First-principles data

Crystal & Space group & Method & Energy of formation [eV per atom] \\
\hline
GdLu3O6 & Pm & r2SCAN & -3.79 \\